crystal; space group; method; theoretical bandgap energy [eV]
Mg2CdZnS4; I-42m; HSE06; 3.5